{"formula": "CaSnGe₃O₉", "sg": "C2, No. 5", "xc": "HSE06", "mean bond length at the Ge site for 4-fold coordination [Å]": 1.752, "mean bond length at the Sn site for 4-fold coordination [Å]": 2.040}
{"formula": "SnSiGe2Se8", "sg": "C2", "xc": "HSE06", "mean bond length at the Ge site for 4-fold coordination [Å]": 2.370, "mean bond length at the Si site for 4-fold coordination [Å]": 2.285}
{"formula": "Ag₈Si₃GeS₁₂", "sg": "P1, No. 1", "xc": "r²SCAN", "mean bond length at the Ge site for 4-fold coordination [Å]": 2.228}
{"formula": "NaSi₅Ge", "sg": "Cmc2₁, No. 36", "xc": "PBEsol", "mean bond length at the Ge site for 4-fold coordination [Å]": 2.425}
{"formula": "Ba₂GeTe₄", "sg": "P2₁/m, No. 11", "xc": "r²SCAN", "mean bond length at the Ge site for 4-fold coordination [Å]": 2.583}
{"formula": "La2Al2SiGeO10", "sg": "C2", "xc": "HSE06", "mean bond length at the Ge site for 4-fold coordination [Å]": 1.745, "mean bond length at the Si site for 4-fold coordination [Å]": 1.641}
{"formula": "Ag₄Cd₂SiGeS₄Se₄", "sg": "Amm2, No. 38", "xc": "HSE06", "mean bond length at the Ge site for 4-fold coordination [Å]": 2.299}
{"formula": "Sn₃SiGe", "sg": "Imm2, No. 44", "xc": "r²SCAN", "mean bond length at the Ge site for 4-fold coordination [Å]": 2.602}
{"formula": "SiGeC2", "sg": "Pmn21", "xc": "r²SCAN", "mean bond length at the Ge site for 4-fold coordination [Å]": 1.962}
{"formula": "La₄Ir₈Si₃Ge₅", "sg": "C2, No. 5", "xc": "r²SCAN", "mean bond length at the Ge site for 4-fold coordination [Å]": 2.512, "mean bond length at the Si site for 4-fold coordination [Å]": 2.446}